Calculations on a Rh_Ti center in rutile (titanium dioxide) (total spin moment of 3 μB in the +2 charge state and 2 μB in the +1 charge state) with DD-r²SCAN (remark: depends on the cell's size; the host itself traps this carrier about as well) yield a (2+/+) defect level above the top of the valence band of 0.51 eV and a (2+/+) defect level below the bottom of the conduction band of 2.96 eV.
Calculations on perovskite BaTiO3 with 1 Zn for Ti and 2 Nb for Ti in 8 formula units (lowest arrangement found, stress-free, space group Cm, pseudocubic axes a ≤ b ≤ c, single domain at 0 K and fixed strain) with r²SCAN+rVV10 with PBEsol's Born charges and ε∞ (remark: this method missed its lab check; the cell is polar, so this may be a frozen ferroelectric's response) yield a min. principal dielectric constant (static) of 35.5, a middle eigenvalue of the static dielectric tensor of 51.9 and a highest principal value of the static permittivity tensor of 118.
With PBEsol on HSE06 geometries, we obtain for the C_O–Y_Al pair in corundum (alumina) (charge +1, spin 1/2, about C1 symmetry, nucleus: C with 1 O at 1.54 Å, 3 Al at 1.98 to 2.10 Å and 1 Y at 2.49 Å, part of the defect and with the most spin) (remark: a lower, rearranged state exists) an isotropic HFCC for ¹³C of 58.6 MHz, a ¹³C anisotropic hyperfine parameter b (A∥ = a + 2b) of 65.2 MHz and a net spin within the atom's Voronoi cell of 0.649 electrons.
With RPBE//rev-vdW-DF2, we obtain for WOF4(ads) → WOF3(ads) + F(ads) on Si-terminated tetragonal WSi2(112), N(CH3)2-precovered at 3.2 nm⁻² (lateral cell area: 1.24 nm²) (remark: DFT didn't follow the whole path; the clean surface's value is doubtful) a transition-state destabilisation relative to the clean surface, both energies referenced to the gas (positive = less stable) of 0.59 eV.
With DD-PBE0 on r²SCAN geometries, we obtain for an extra Ag atom in amorphous La2O3 (charge 0, mean over cells) (remark: not checked against measurements; a learned potential made the glass; the glass settles at the lowest site, which raises the barrier; charge or spin leaves the guest in some cells) an energy barrier to migrate 10 Å from the most stable site of 2.30 eV.
With r²SCAN on r²SCAN+rVV10 geometries, we obtain for a free-standing (111) film of 6 cation layers cut from polar orthorhombic (Pca21) ZrO2 (polar axis c, with 1 × (OH⁻ added on the positive face and H⁺ added on the negative face), doped with 2 Y for Zr and 1 O vacancy per 46 Å² cell, dopants in the outermost cation layer at the polarization's positive face) (remark: the same calculation in r2SCAN+rVV10 missed its lab check; includes a lasting rearrangement of the host) an E_seg(Y) relative to the slab's central layers (negative means segregation is preferred) of -1.009 eV per Y.
Calculations on a Co_Si center in zinc blende Si0.5Ge0.5 (F-43m) (an ordered alloy, charge 0, spin 1/2, about C3v symmetry, nucleus: Si with 4 Ge at 2.39 to 2.40 Å, 3.92 Å from the atom with the most spin, mean of 3 alike) with HSE06 (remark: may be spin-contaminated) yield a net spin within the atom's Voronoi cell of 0.000 electrons, a s contribution to the site's PAW-sphere spin magnetisation of 0.001 electrons, a p-orbital spin population in the atom's PAW sphere of -0.004 electrons and an integrated d spin density inside the atomic PAW sphere of 0.001 electrons.
Calculations on an ordered monolayer of the thiol C6H5F9S (R-SH → RS* + ½ H2, R = 1H,1H,2H,2H-perfluorohexyl) on adsorbate-free Ir(111) surface (packing density 2.24 molecules/nm², 1 per supercell) with rev-vdW-DF2 (remark: this kind of calculation missed its lab check) yield a SAM thickness (uncoated surface's top atom to molecules' top atom, H atoms excluded) of 6.9 Å.
Calculations on an adsorbed Mn monomer at a type-B step (triangular microfacet) on Rh(111) with transition-state theory on PBEsol (remark: the same calculation in r2SCAN+rVV10 missed its lab check on barriers; only a scale, as the barrier is under 3 kT) yield a terrace hopping rate per path at 400 °C of 2e+11 s⁻¹.
Calculations on the V_Nb–F complex in niobium nitride (P-6m2) (F coordinated by 2 Nb and 4 N, vacancy formation energy included, F from HF releasing H2, removed Nb referenced to elemental Nb) with RPBE on rescaled r²SCAN geometries (remark: not checked against measurements) yield a dissolution energy neglecting zero-point vibrations of 4.13 eV and a ΔE_sol (with r2SCAN ZPE correction) of 4.11 eV.
With r²SCAN+rVV10, we obtain for the reaction SiH2Cl2(g) → SiHCl2* + H* (dissociative adsorption; SiHCl2 goes to the B atom and H to the Ge atom) at the two atoms of one dimer (bare Ge and bare B) on adsorbate-free Ge(001)-(2×1) (lateral cell area of 2.56 nm²) (remark: this method missed its lab check on barriers; a higher saddle may lie on the way; one fragment hasn't reached its own site; the saddle covers only a later part of the step) a reaction barrier referenced to the starting point of the path of 0.35 eV and an energy of the transition state above the separated reactants of -0.45 eV.
Calculations on a bilayer of SnSSe (Se-Sn-S from the bottom) on GaSe sliding from AbbA BcA to AbbA CaB stacking (atomic planes listed from the bottom, A/B/C for anions, layers strained to share one in-plane unit cell) with LDA (remark: not checked against measurements; the LDA lacks long-range dispersion) yield an interlayer binding energy (in AbbA BcA stacking) of 10.29 meV/Å².
Calculations on α-Ga2O3 (R-3c) doped with Ce on 1.56% of the Ga sites (6.5×10²⁰ cm⁻³) (neutral dopants in a periodic supercell, undoped r2SCAN lattice parameters, without SOC) with r2SCAN (remark: the same calculation in HSE06 missed its lab check; dopant states pin the Fermi level, so the carrier count is an estimate) yield a computed ΔEg on doping (host-like band edges) of 0.083 eV.
Calculations on the band of the antisymmetric C-H stretch of CH3 bonded to Si (2 modes per cell) at the reacting site after the step SiH3CH3(g) → SiH2CH3* + H* (at the two atoms of one dimer (bare Si and bare Si)) on clean Si0.25Ge0.75(001)-2×1 (2.5 nm² cell) with rev-vdW-DF2 (remark: the product may have lower forms) yield an intensity-weighted mean harmonic frequency of 3012 cm⁻¹.
With r2SCAN, we obtain for interstitially incorporated Ge in amorphous Si2N2O (q = +1, ensemble mean over amorphous models, lowest-energy site in each) (remark: a learned potential made the glass; the guest binds to a flaw of the glass in some cells) a Bader partial charge of germanium of 0.92 e and a net magnetic moment (spin) of 1 Bohr magnetons.
With r²SCAN-D4//ωB97X-D3(BJ), we obtain for the gas-phase reaction WBr5 + H2O2 → W(OOH)Br4 + HBr (remark: the same calculation in ωB97M-V missed its lab check on activation energies; strong spin-orbit coupling is left out) an enthalpy of the doublet transition state relative to the separated reactants at 298 K of -4.1 kJ/mol.
With rev-vdW-DF2, we obtain for interstitial N beneath the Si-terminated (011) surface of MnP-type RhSi (lattice parameters b < a < c, adsorbed N at 5.1 atoms/nm² (4 per cell), the weakest-bound one placed in its lowest-energy site up to 2.15 Å deep, others left on the surface) (remark: this method missed its lab check on pure metals; reference state: metastable, as a structure with another adatom moved lies lower) an energy relative to adsorbed N of 0.48 eV.
With ωB97M-V/C-PCM//B3LYP-D4, we obtain for the aqueous cleavage of the In-O bond of In(OH)2(H2O)-OZn(OH)(H2O)2 (a cluster model of an oxide of In, Ga, Zn or Sn, such as IGZO or ITO) by F⁻ (3 additional explicit water molecules, 1 M etchant, pathway in which the metal first binds the incoming group) (remark: this method missed its lab check; includes the metal's uptake of water; the metal may hold too few waters; forms with a further bridge, which can be much lower, were left out) a Gibbs free energy of the first transition state (In-F bond formation) relative to the separated reactants at 25 °C of 1.6 kJ/mol, a free energy of intermediate 1 (bond not yet cleaved, new ligand other than water bound to the metal) at 25 °C with respect to the separated reactants of -37.3 kJ/mol, a Gibbs energy ΔG at 25 °C of transition state 2 (2 hydrogen transfers) referenced to infinitely separated reactants of -0.4 kJ/mol, a Gibbs free energy of the second intermediate (bond intact, new non-water ligand on the metal) relative to the separated reactants at 25 °C of -7.3 kJ/mol and a G_rel of the 3rd TS (In-O bond-breaking step, T = 25 °C, zero at isolated reactants) of -1.5 kJ/mol.
With optB88-vdW//rev-vdW-DF2, we obtain for the reaction ScCl3* + SiCl3* → ScCl2* + SiCl4* on Sc/Si-terminated ScSi(010) (axes c < a < b) (remark: the same calculation in rev-vdW-DF2 missed its lab check; only an estimate, as no saddle converged; a reactant or product has no intact minimum; further bonds break past the saddle) an activation barrier from reactants adsorbed at infinite separation of 4.09 eV.
With HSE06-D3(BJ)//r²SCAN+rVV10, we obtain for the reaction Si-H* + Ti(NMe2)4 → Si-NMe2* + TiH(NMe2)3 (ligand's swap with surface hydrogen) on (2×1) dimer reconstruction of silicon (100) bearing one chemisorbed hydrogen atom on each dimer atom (lateral cell size 1.18 nm²) (remark: not checked against measurements) an E_act (adsorbed reactants → TS) of 0.96 eV, a ΔETS (vs. separated reactants) of 0.19 eV, a reverse barrier from the adsorbed products of 0.50 eV and an overall Ea (max. rise from any state to a later state, incl. desorption) of 1.17 eV.
With HSE06, we obtain for lanthanum on hafnium's site in a stack of monoclinic HfO2(010) sandwiched between TiN(001) electrodes with 7.5 more oxygen atoms per nm² (monoclinic HfO2 region, 10.8 Å away from the last atomic plane of the electrode at interface 2, bonded to 7×O, 9.4×10¹³ cm⁻²) (remark: one site in one model; far spins add noise; a hybrid's energy for a metal is a doubtful reference; not checked against measurements) an E_form at the electrode EF vs. dhcp La and hcp Hf of 1.72 eV.
Calculations on the first-order saddle point on the gas-phase protolysis pathway from TiBr2I2 + HI to TiBrI3 + HBr (S = 0 pathway) with ωB97X-D3(BJ) yield a distance between the Ti and Br atoms of the bond being broken of 2.57 Å, a Mayer bond order of the breaking Ti–Br bond of 0.72, a distance between the H and I atoms of the bond being broken of 1.82 Å, a Mayer bond order of the breaking H–I bond of 0.54, a d(Ti–I) of the forming bond of 2.81 Å and a MBO of the forming Ti–I bond of 0.70.
With PBEsol ΔSCF on HSE06 geometries, we obtain for an N atom (bonded to 4 Si at 1.77 to 1.96 Å; 3.4 Å from the defect's centre; 3.6 Å into the amorphous Si3N4 from the interface at the Ga face (0001) of GaN) at an N vacancy (charge +3; 5.3 Å into the amorphous Si3N4 from the interface at the N face (000-1) of GaN) in a stack of Si3N4 on the polar faces of GaN (remark: atoms' shifts narrowly missed their lab check; one small model of the interface; includes a wider rearrangement of the stack) a XPS binding-energy shift of N 1s from the same atom's defect-free value of 2.25 eV, a N 1s ΔBE, initial-state part (with defect minus without, same atom) of 2.34 eV and a final-state term of ΔEB(N 1s) relative to the same atom in the defect-free model of -0.09 eV.
Calculations on perovskite SrHfO3 with 1 Bi for Sr and 1 K for Sr in 8 formula units (lowest arrangement found, stress-free, space group Pm) with HSE06 on r²SCAN+rVV10 geometries (remark: not checked against measurements) yield a computed band gap of 5.64 eV.
With rev-vdW-DF2, we obtain for an ordered monolayer of the alkyne C20H38 (R-C≡CH → RCC* + ½ H2, R = octadecyl) on adsorbate-free Ni(111) surface (packing density 4.81 molecules/nm², 1 per supercell) (remark: this kind of calculation missed its lab check) a SAM thickness (uncoated surface's top atom to molecules' top atom, H atoms excluded) of 20.7 Å.
Calculations on the O atom (of those within 4 Å) whose 1s level changes most at interstitial H (charge -1) in amorphous InGaZnO4 quenched at 3 K/ps with r²SCAN ΔSCF (remark: not checked against measurements; a learned potential made the glass; without the cell's charged background, about 0.2 eV higher per unit of positive charge; most sites include a lasting rearrangement of the glass; most sites probably have a lower form) yield a mean O 1s core-level binding-energy shift over 31 sites (relative to the O mean in the defect-free film) of -0.30 eV, a lowest of 31 site-resolved oxygen 1s binding-energy shifts, with the oxygen mean in the defect-free film taken as zero of -1.11 eV, an O 1s core-level shift (CLS) from the mean O 1s BE of the defect-free film, maximum across 31 sites of 0.75 eV and an average O 1s binding energy of the 5 sites bonded to 1 In and 2 Ga minus the average for O in the defect-free film of -0.27 eV.
Calculations on an extra Ag atom in amorphous SiO2 with one OH group to six Si (mean over cells' lowest sites) with r²SCAN+rVV10 on r²SCAN geometries (remark: not checked against measurements; the glass is a bond-switching model; an electronic state is unsure; inside a band) yield a (2+/+) defect level above the top of the valence band of -0.82 eV.
With rev-vdW-DF2, we obtain for atomic Cl adsorbed on Al/Co-terminated CoAl(110) precovered with 7.7 Cl per nm² (0.91 nm² cell) (remark: this method missed its lab check on clean surfaces) an adsorption energy ΔE_ads (exothermic negative) of -3.18 eV and an adsorption energy penalty vs. the clean surface (positive = weaker binding) of 0.64 eV.
With transition-state theory with Eckart tunneling on ωB97M-V//ωB97X-D3(BJ), we obtain for the gas-phase insertion reaction of SiHCl with Si(CH3)4 giving CH3SiHClSi(CH3)2CH3 (remark: this method missed its lab check on rates; may be far slower at low pressure) a log₁₀ of the second-order rate constant (cm³ molecule⁻¹ s⁻¹) in the infinite-pressure limit at 100 °C of -25.0, a log₁₀ of the second-order rate constant (cm³ molecule⁻¹ s⁻¹) in the infinite-pressure limit at 200 °C of -22.7, a log₁₀ of the second-order rate constant (cm³ molecule⁻¹ s⁻¹) in the infinite-pressure limit at 300 °C of -21.3 and a log₁₀ of the second-order rate constant (cm³ molecule⁻¹ s⁻¹) in the infinite-pressure limit at 400 °C of -20.2.
Calculations on an O atom (bonded to 3 In; 3.34 Å from the defect) at an O vacancy holding one H (charge -1; as H on metal; the missing O was bonded to 2 In and 1 Ga; nearest metals Ga at 1.9 Å, In at 2.3 Å, In at 2.5 Å, In at 3.6 Å and Ga at 3.7 Å) in amorphous InGaO_x (In/Ga = 1/1) with r2SCAN (remark: such values missed their lab check; a learned potential made the glass; it may ionize in a larger cell; metals trap two of the electrons, and in HSE06 such forms are almost never as stable as charge +1) yield a ¹⁷O quadrupolar coupling constant C_Q of 5.78 MHz and a quadrupolar asymmetry parameter ηQ of 0.47.
Calculations on the N_O–Y_Zr pair in baddeleyite (zirconia) (charge -1, spin 1/2, on the O site with 4 Zr at a mean 2.21 Å, about C1 symmetry, nucleus: N with 3 Zr at 2.17 to 2.25 Å and 1 Y at 2.46 Å, part of the defect and with the most spin) with HSE06 (remark: this charge is never the stable one) yield an isotropic hyperfine parameter A_iso of ¹⁴N of 16.3 MHz, a dipolar hyperfine coupling T of ¹⁴N (A∥ = A_iso + 2T) of 36.1 MHz, an e²Qq/h (¹⁴N) of 6.09 MHz, an electric field gradient asymmetry parameter of 0.05, a net spin within the atom's Voronoi cell of 0.823 electrons and a s contribution to the site's PAW-sphere spin magnetisation of 0.016 electrons.
Calculations on a Ga atom (bonded to 4 O; 3.49 Å from the defect) at an O vacancy holding one H (charge +1; as H on metal; the missing O was bonded to 3 Ga; nearest metals Ga at 2.0 Å, Ga at 2.1 Å, Ga at 2.2 Å, In at 3.5 Å and In at 3.7 Å) in amorphous InGaO_x (In/Ga = 1/5) with r2SCAN (remark: not checked against measurements; a learned potential made the glass; without the cell's charged background, about 0.2 eV higher per unit of positive charge; with the core hole its sign may differ) yield a Ga 1s binding energy shift in the initial-state approximation, relative to the Ga mean in the pristine film of 0.80 eV and an initial-state Ga 1s core-level binding energy shift relative to the same atom in the defect-free structure of -0.06 eV.